Computed values

intermetallic AgCu<sub>5</sub> (P4/mmm, no. 123), +1.5% uniaxial strain parallel to [110] by PBEsol (remark: without LO-TO splitting) => highest optical phonon frequency at Γ 251 1/cm
TiCs<sub>2</sub>Br<sub>5</sub>I (I4mm, no. 107), (110) in-plane biaxial strain of +0.5% by PBEsol (remark: without LO-TO splitting) => highest optical phonon frequency at Γ 253 1/cm
Na3ClBr2 (P-3m1) by r2SCAN (remark: without LO-TO splitting) => highest optical phonon frequency at Γ 217 1/cm
SrGe<sub>5</sub>Te<sub>6</sub> (C2/m, no. 12) by PET-OMat-S (machine-learned potential) (remark: without LO-TO splitting) => highest optical phonon frequency at Γ 156 1/cm
rubidium sodium gold oxide (Rb<sub>2</sub>NaAuO) (P4/mmm, no. 123) by SevenNet-l3i5+D3(BJ) (machine-learned potential) (remark: without LO-TO splitting) => highest optical phonon frequency at Γ 413 1/cm
Zn<sub>2</sub>Ge<sub>2</sub>P<sub>3</sub>Sb (C2, no. 5), -3.6% strain along the [010] axis, no transverse cell relaxation by PET-MAD-S 1.6 (machine-learned potential) (remark: without LO-TO splitting) => highest optical phonon frequency at Γ 373 1/cm
titanium tin carbide (TiSn<sub>3</sub>C<sub>4</sub>) (R3m, no. 160) by PBEsol (remark: without LO-TO splitting) => highest optical phonon frequency at Γ 713 1/cm
scandium carbide (Sc<sub>2</sub>C) (P-3m1, no. 164), (0001) in-plane biaxial strain of +1%, no out-of-plane cell relaxation by HSE06 (remark: without LO-TO splitting) => highest optical phonon frequency at Γ 455 1/cm
strontium mercury iodide (Sr<sub>2</sub>HgI<sub>4</sub>) (R-3m, no. 166), lattice parameters set to Ca<sub>2</sub>HgI<sub>4</sub> values by LDA (remark: without LO-TO splitting) => highest optical phonon frequency at Γ 190 1/cm
hafnium zinc indium nitride (Hf<sub>4</sub>ZnInN<sub>2</sub>) (P-6m2, no. 187) by PBEsol (remark: without LO-TO splitting) => highest optical phonon frequency at Γ 550 1/cm
intermetallic HfZr<sub>2</sub>Pt<sub>3</sub>In<sub>3</sub> (Amm2, no. 38) by r2SCAN (remark: without LO-TO splitting) => highest optical phonon frequency at Γ 206 1/cm
intermetallic La<sub>2</sub>EuCaMg<sub>2</sub> (I4/mmm, no. 139) by MACE-MPA-0 (machine-learned potential) (remark: without LO-TO splitting) => highest optical phonon frequency at Γ 188 1/cm